DFT results

At the MS2 level, TaZr₂Si₃C₆ (P3m1) (remark: doubtful: the average over energy may be far from the value at the Fermi level itself, and can even change the other way) shows a density of states N(E) averaged over approximately E_F ± 0.4 eV of 0.236 states/eV per atom.
According to GGA-PBEsol, Au₈OF₆ (R3̄) has a density of states N(E) averaged over approximately E_F ± 0.4 eV of 0.464 states/eV per atom, a Voigt–Reuss–Hill shear modulus of 8.01 GPa, a Hill-averaged Young's modulus of 23.39 GPa, an elastic constant C11 of 114.2 GPa, an elastic constant C12 of 92.81 GPa and an elastic constant C13 of 92.51 GPa.
According to GGA-PBEsol, Ba₅Ga (P4/mmm) has a density of states N(E) averaged over approximately E_F ± 0.4 eV of 1.370 states/eV per atom.
According to HSEsol, Mo3Pt (P2/m) has a density of states N(E) averaged over approximately E_F ± 0.4 eV of 0.614 states/eV per atom.
According to r2SCAN+D3(BJ)+SOC, PdAuIn2 (P-3m1) has a density of states N(E) averaged over approximately E_F ± 0.4 eV of 0.380 states/eV per atom.
At the PBEsol+SOC level, PrNiB₂ (Amm2) shows a density of states N(E) averaged over approximately E_F ± 0.4 eV of 1.768 states/eV per atom, a highest spin moment of any atom of 1.657 μ_B and a largest single-atom μ_orb (magnitude) of 1.137 μ_B.
According to vdW-DF3-opt2, W₂ZnO₄ (Fd3̄m) ((111) in-plane biaxial strain of -2.25%, no out-of-plane cell relaxation) has a density of states N(E) averaged over approximately E_F ± 0.4 eV of 0.368 states/eV per atom.
At the r²SCAN level, Ta₂MoCu₆Al₃ (Cmmm) shows a density of states N(E) averaged over approximately E_F ± 0.4 eV of 0.390 states/eV per atom, a largest normal-mode wavenumber at the simulation cell's Brillouin-zone center of 362.6 1/cm and a mixing enthalpy with respect to P4/mmm TaCu₂Al and P4/mmm MoCu₂Al of -21.20 meV per atom.
At the HSE12s level, Y₅C (C2/m) shows a density of states N(E) averaged over approximately E_F ± 0.4 eV of 1.051 states/eV per atom.
According to LDA, Ge4S3Se3Te2 (P3m1) (on the lattice of Sn4S3Se3Te2) has a density of states N(E) averaged over approximately E_F ± 0.4 eV of 0.667 states/eV per atom.
At the HSE12s level, Ba₁₀InGa (I4/mmm) shows a density of states N(E) averaged over approximately E_F ± 0.4 eV of 1.291 states/eV per atom, a largest normal-mode wavenumber at the simulation cell's Brillouin-zone center of 97.16 1/cm and a mixing enthalpy with respect to P4/mmm Ba₅Ga and P4/mmm Ba₅In of 3.299 meV per atom.
According to rev-vdW-DF2, Hf₂Sn₂Te₅S₃ (P1) has a density of states N(E) averaged over approximately E_F ± 0.4 eV of 0.124 states/eV per atom.
At the r2SCAN+rVV10 level, Ta4Nb4CoRu (Cmmm) shows a density of states N(E) averaged over approximately E_F ± 0.4 eV of 0.681 states/eV per atom, a spin polarisation near the Fermi level of 10.12 %, a highest spin moment of any atom of 1.532 μ_B and a mixing enthalpy with respect to I4/mmm Ta₂Nb₂Ru and I4/mmm Ta₂Nb₂Co of -14.46 meV per atom.
According to LDA, Sn₅Ge₄Si (I4̄) has a density of states N(E) averaged over approximately E_F ± 0.4 eV of 0.035 states/eV per atom, a Voigt–Reuss–Hill shear modulus of 38.44 GPa, a Hill-averaged Young's modulus of 94.32 GPa, an elastic constant C11 of 102.0 GPa, an elastic constant C12 of 31.88 GPa and an elastic constant C13 of 38.87 GPa.
According to N12, LaZnGa (Imm2) has a density of states N(E) averaged over approximately E_F ± 0.4 eV of 0.631 states/eV per atom.
According to HSE, Nb₃Pd (Cmmm) has a density of states N(E) averaged over approximately E_F ± 0.4 eV of 0.682 states/eV per atom.
According to r²SCAN, Sc₆Pd₄AlIn (I4/mmm) has a density of states N(E) averaged over approximately E_F ± 0.4 eV of 0.628 states/eV per atom.
At the rev-vdW-DF2 level, TiWMo₂Si₈ (P4/mmm) shows a density of states N(E) averaged over approximately E_F ± 0.4 eV of 0.244 states/eV per atom.
According to optB88-vdW, Mo3WO8 (Pm-3m) (remark: doubtful: a missing or small moment may come from starting with too little spin, or none) has a density of states N(E) averaged over approximately E_F ± 0.4 eV of 0.510 states/eV per atom, a spin polarisation near the Fermi level of -30.48 % and a highest spin moment of any atom of 1.774 μ_B.
According to BLYP, B2 VRu (Pm-3m) has a density of states N(E) averaged over approximately E_F ± 0.4 eV of 1.874 states/eV per atom.
According to r2SCAN+SOC, Hf₃Zr₃AuSn (R3) has a density of states N(E) averaged over approximately E_F ± 0.4 eV of 0.780 states/eV per atom.
According to optB86b-vdW, NiPt₅Cu₄Ga₂ (C2/m) (P = 8 GPa) has a density of states N(E) averaged over approximately E_F ± 0.4 eV of 0.421 states/eV per atom.
At the HSE level, In₂Ga₂N₃As (Cm) shows a density of states N(E) averaged over approximately E_F ± 0.4 eV of 0.082 states/eV per atom.
According to r²SCAN, Pt₄Pd₆LiAu (I4/mmm) has a density of states N(E) averaged over approximately E_F ± 0.4 eV of 1.244 states/eV per atom.